{"compound": "o-HfO2", "space_group": "Pca21", "system": "tantalum substituting for hafnium neighboring scandium substituting for hafnium, charge -1, spin 1/2, about C1 symmetry, nucleus: Ta with 7 O at 1.98 to 2.33 Å, part of the defect and with the most spin", "method": "HSE06", "remark": "transition-metal guests' couplings missed their lab check; the electron may be partly the host's own; the orbital term is left out, and may be large; the isotropic part lacks core polarization; in a test radical the isotropic part was over 25% off the all-electron value", "axial ¹⁸¹Ta hyperfine coupling b (A∥ = a + 2b) [MHz]": -76.1}
{"compound": "HF-mediated Si–O bond scission in aqueous Si(OH)3-OSn(OH)3 (a molecular model of tin silicate)", "system": "3 extra explicit H2O, [etchant] = 1 M, associative pathway", "method": "B3LYP-D4/C-PCM", "remark": "this method missed its lab check; the metal has fewer neighbors than in many solids, so may react far more easily than its film; the metal may hold too few waters; forms with a further bridge, which can be much lower, were left out", "Gibbs energy rise at 25 °C (between the two points that set ωB97M-V's barrier) [kJ/mol]": 56.4}
{"compound": "AlAs", "system": "hydrogen interstitial neighboring an arsenic monovacancy, charge +2, atom: Al with 3 As at 2.39 to 2.40 Å, 2.9 Å from the defect", "method": "r2SCAN", "Bader charge of Al (ground state) [e]": 1.90, "change in the Bader charge of Al (from the perfect crystal) [e]": -0.09}
{"compound": "HfN", "space_group": "Fm-3m", "system": "Nb substituting for Hf at the cation-centred (111) coherent twin boundary", "method": "PBEsol on r2SCAN geometries", "remark": "not checked against measurements; the reference site may not be converged", "segregation energy (on the site nearest the fault plane, negative if bound) [eV]": -0.022}